{"formula": "WCr", "sg": "P4/nmm", "case": "(001) surface, 6.0 Å film", "xc": "MS-PBEl", "remark": "doubtful: it includes the strain energy of another functional's geometry", "surface energy [J/m²]": 3.97}
{"formula": "La₃Ni₄Si₂(110) surface", "sg": "C2/m", "case": "14.9-Å-thick slab", "xc": "DFT-LDA", "remark": "doubtful: it includes the strain energy of another functional's geometry", "surface energy [J/m²]": 1.50}
{"formula": "Mg2HgZnS4", "sg": "P3m1", "case": "(11-20) surface, 8.0 Å film", "xc": "r2SCAN meta-GGA", "surface energy [J/m²]": 0.46}
{"formula": "Hf₃NbCN₂(100) surface", "sg": "I4mm", "case": "4.5-Å-thick slab", "xc": "DFT (PBEsol)", "surface energy [J/m²]": 1.80}
{"formula": "Ga2O3", "sg": "Pbcn", "case": "(100) surface, 3.7 Å film", "xc": "vdW-DF-cx", "remark": "doubtful: it includes the strain energy of another functional's geometry", "surface energy [J/m²]": 1.65}
{"formula": "CaZnAl(100) surface", "sg": "Imm2", "case": "6.8-Å-thick slab", "xc": "DFT (PBEsol)", "surface energy [J/m²]": 1.09}
{"formula": "Ti₃In₃Al₂(10-10) surface", "sg": "P-62m", "case": "19.2-Å-thick slab", "xc": "HSE06 hybrid DFT", "remark": "doubtful: it includes the strain energy of another functional's geometry", "surface energy [J/m²]": 1.36}
{"formula": "Ta₈Co(110) surface", "sg": "I4/mmm", "case": "13.5-Å-thick slab", "xc": "r2SCAN meta-GGA", "surface energy [J/m²]": 2.68}
{"formula": "Po", "sg": "Pm-3m", "case": "(311) surface, 8.0 Å film", "xc": "optPBE-vdW", "remark": "doubtful: it includes the strain energy of another functional's geometry", "surface energy [J/m²]": 0.32}
{"formula": "Y₂RhSi₂(010) surface", "sg": "C2/m", "case": "6.3-Å-thick slab", "xc": "HSE06 hybrid DFT", "remark": "doubtful: it includes the strain energy of another functional's geometry", "surface energy [J/m²]": 1.80}
{"formula": "MoNi2Si3", "sg": "R3m", "case": "(11-20) surface, 7.5 Å film", "xc": "HSE06 hybrid DFT", "remark": "doubtful: it includes the strain energy of another functional's geometry", "surface energy [J/m²]": 1.96}
{"formula": "Hg₃ZnTe₄(11-20) surface", "sg": "R3m", "case": "4.5-Å-thick slab", "xc": "N12", "remark": "doubtful: it includes the strain energy of another functional's geometry", "surface energy [J/m²]": 0.05}
{"formula": "Cs2K2CdP2", "sg": "R-3m", "case": "(11-20) surface, 5.8 Å film", "xc": "DFT (PBEsol)", "surface energy [J/m²]": 0.21}
{"formula": "RuOsTe₄(110) surface", "sg": "P2/m", "case": "6.4-Å-thick slab", "xc": "SG4", "remark": "doubtful: it includes the strain energy of another functional's geometry", "surface energy [J/m²]": 0.84}
{"formula": "Hf₅TaRu₆(001) surface", "sg": "Immm", "case": "13.6-Å-thick slab", "xc": "SG4", "remark": "doubtful: it includes the strain energy of another functional's geometry", "surface energy [J/m²]": 2.42}
{"formula": "Ti₂InN(10-10) surface", "sg": "P6₃/mmc", "case": "13.2-Å-thick slab", "xc": "r2SCAN meta-GGA", "surface energy [J/m²]": 2.28}
{"formula": "V₃Se₄(010) surface", "sg": "C2/m", "case": "8.3-Å-thick slab", "xc": "DFT-LDA", "remark": "not the ground state; doubtful: it includes the strain energy of another functional's geometry", "surface energy [J/m²]": 1.22}
{"formula": "ScV2Ga4", "sg": "I4/mmm", "case": "(101) surface, 12.0 Å film", "xc": "WC", "remark": "doubtful: it includes the strain energy of another functional's geometry", "surface energy [J/m²]": 1.72}
{"formula": "Ta2Mo9", "sg": "P-1", "case": "(100) surface, 15.5 Å film", "xc": "r²SCAN+SOC", "remark": "doubtful: it includes the strain energy of another functional's geometry", "surface energy [J/m²]": 3.46}
{"formula": "Sc₃AsTe(010) surface", "sg": "P2₁/m", "case": "7.9-Å-thick slab", "xc": "DFT-LDA", "remark": "doubtful: it includes the strain energy of another functional's geometry", "surface energy [J/m²]": 1.43}
{"formula": "TaNbCo2", "sg": "P21/m", "case": "(010) surface, 3.9 Å film", "xc": "DFT (PBEsol)", "surface energy [J/m²]": 2.73}
{"formula": "Pb₃SeTe₂(001) surface", "sg": "P4/nmm", "case": "18.8-Å-thick slab", "xc": "SCAN+rVV10", "remark": "doubtful: it includes the strain energy of another functional's geometry", "surface energy [J/m²]": 0.30}
{"formula": "SrRhGe3", "sg": "I4mm", "case": "(100) surface, 8.8 Å film", "xc": "DFT-LDA", "remark": "doubtful: it includes the strain energy of another functional's geometry", "surface energy [J/m²]": 1.08}
{"formula": "Zr₂BN(100) surface", "sg": "Cmcm", "case": "8.3-Å-thick slab", "xc": "vdW-DF", "remark": "doubtful: it includes the strain energy of another functional's geometry", "surface energy [J/m²]": 2.62}